| formula | space group | case | theory | remark | result |
|---|---|---|---|---|---|
| rock salt barium polonide(110) | - | slab thickness = 12.5 Å | sX-LDA | - | theoretical band gap 1.25 eV |
| Ge3Si3Ti10 | P-62m, hexagonal | Al_{Si} center, substituted fraction x = 1/6 | PBEsol | - | density of states within about 0.4 eV of the Fermi level 0.718 states/eV per atom |
| Mg6SSe5(010) | C2/m, monoclinic | slab thickness = 11.5 Å | GAM | - | ionization energy 5.07 eV |
| Cd3Mg2Se2Te3 | Cm, monoclinic | neutral Li_{i} center, 30 atoms per supercell, pure elements as reference | HSE06 | doubtful: it includes the strain energy of another functional's geometry | formation energy 0.68 eV |
| Ba2LaRh | P4/nmm, tetragonal | - | r2SCAN | - | lattice constant a 4.163 Å; lattice constant c 20.00 Å; density 4.949 g/cm³; mean distance to the nearest neighbour 3.230 Å; shortest distance between two atoms 2.905 Å |
| LaMo2O8Y | I-4m2, tetragonal | - | HSE06 | doubtful: it includes the strain energy of another functional's geometry | formation energy -2.64 eV/atom |
| KNaO2Zn(001) | C2/c, monoclinic | slab thickness = 6.7 Å | PBEsol | - | surface energy 0.50 J/m2 |
| Ni4CuAl5 | P4/mmm | - | MACE-MPA-0 (machine-learned potential) | - | elastic constant C44 108.4 GPa; Poisson's ratio (Hill average) 0.329; longitudinal speed of sound in a polycrystal 6.454 km/s; transverse speed of sound in a polycrystal 3.262 km/s; elastic Debye temperature 473.1 K |
| Ba4Nb3O10 | I4/mmm | neutral O vacancy (site 2 of 4), 34-atom cell, from the pure elements | r2SCAN | - | formation energy 6.81 eV |
| Ta2W2S3Se5 | P3m1 | neutral Se-on-S antisite (site 2 of 3), 36-atom cell | r2SCAN | - | density of states within about 0.4 eV of the Fermi level 0.327 states/eV per atom |
| rutile-type ruthenium dioxide | - | H_{O} center, substituted fraction x = 1/16 | HSE06 | - | density of states within about 0.4 eV of the Fermi level 0.248 states/eV per atom |
| GaMgPd2 | Fm-3m, cubic | In_{Mg} center, substituted fraction x = 1/8 | PBEsol | - | density of states within about 0.4 eV of the Fermi level 0.388 states/eV per atom |
| V5Se4 | I4/m | Si substituting for V (12-fold site), 1 in 15 | r2SCAN | - | lattice constant a 9.400 Å; lattice constant c 3.439 Å; mean distance from the doped site to its 12 nearest neighbours 2.618 Å; change in volume per atom 5.950 % |
| copper niobate (CuNb2O6) | P-1, triclinic | - | PBEsol | not the ground state | shear modulus (Hill average) 50.08 GPa; Young's modulus (Hill average) 129.7 GPa; largest spin moment on one atom 0.606 μB; Poisson's ratio (Hill average) 0.295; longitudinal speed of sound in a polycrystal 5.782 km/s; transverse speed of sound in a polycrystal 3.116 km/s |
| Mn2O8V3 | C2/m, monoclinic | Fe_{Mn} center, substituted fraction x = 1/4 | HSE06 | - | density of states within about 0.4 eV of the Fermi level 0.018 states/eV per atom; net spin moment of the cell 25 μB; largest spin moment on one atom 4.327 μB |
| HfPt2 | - | (101) film, thickness ≈ 13 Å, indexed as {301} in the underlying tetragonal cell, Ni substituted for the outermost Pt | optB88-vdW | - | work function 4.66 eV |
| B4NbTi2 | Immm, orthorhombic | Ta_{Nb} center, substituted fraction x = 1/5 | r2SCAN | - | substitution energy -0.02 eV |
| GeNi5(110) | Cmme, orthorhombic | slab thickness = 6.0 Å | AM05 | - | theoretical band gap 0.00 eV |
| Ba3In7Mg2 | C2/m, monoclinic | neutral V_{Mg} center, supercell of 36 atoms | r2SCAN | - | density of states within about 0.4 eV of the Fermi level 0.445 states/eV per atom |
| Mo15Ta | Pm-3m, cubic | Pb_{Mo} center (site 2 of 4), substituted fraction x = 1/30 | PBEsol | - | substitution energy 2.09 eV |
| Nb3Mo5CN7 | Pm | neutral C-on-N antisite (site 3 of 7), 32-atom cell, from the pure elements | PET-OMat-S (machine-learned potential) | - | formation energy 0.82 eV |
| Br6Cs2IrLi | P-3m1, trigonal | Te_{Br} center, substituted fraction x = 1/18 | PBEsol+SOC | doubtful: the moment doesn't fit the electron count, so bands are partly filled on this k-mesh | net spin moment of the cell 0.565 μB; largest spin moment on one atom 0.144 μB; largest orbital moment on one atom, in size 0.128 μB |
| AsCdPSn | I2_12_12_1, orthorhombic | Ge_{As} center, substituted fraction x = 1/10 | optB88-vdW | - | substitution energy 1.00 eV |
| Ac3O4I | P4/mmm | neutral I vacancy, 32-atom cell, from the pure elements | r2SCAN | - | formation energy 4.13 eV |
| Mo14TaW | P4/mmm, tetragonal | Hf_{Mo} center (site 3 of 5), substituted fraction x = 1/28 | HISS | - | density of states within about 0.4 eV of the Fermi level 0.360 states/eV per atom |
| Al3Cu2RhZr3 | P31m, trigonal | neutral V_{Zr} center, 27 atoms per supercell, pure elements as reference | HSE06 | doubtful: it includes the strain energy of another functional's geometry | formation energy 3.93 eV |
| Cl5Cs2Tl3(010) | C2/m, monoclinic | slab thickness = 6.8 Å | r2SCAN | - | ionization energy 4.98 eV |
| Cu2Ta(11-20) | P6/mmm, hexagonal | slab thickness = 8.4 Å | r²SCAN+SOC | - | density of states within about 0.2 eV of the Fermi level 0.767 states/eV per atom |
| Ni4Pt3 | Immm, orthorhombic | - | MACE-MPA-0 (machine-learned potential) | - | formation energy -0.08 eV/atom |
| Br2Cl4Cs2Mo | I4/mmm, tetragonal | K_{Cs} center, substituted fraction x = 1/8 | r2SCAN | - | lattice constant a 7.377 Å; lattice constant c 10.73 Å; mean distance from the doped site to its 12 nearest neighbours 3.668 Å; change in volume per atom -1.423 % |
| CoRhTaZn | I-4m2, tetragonal | - | PBEsol | - | density of states within about 0.4 eV of the Fermi level 0.408 states/eV per atom |
| Au3Sr(11-20) | R-3m, rhombohedral | slab thickness = 9.3 Å | LDA | doubtful: it includes the strain energy of another functional's geometry | surface energy 0.98 J/m2 |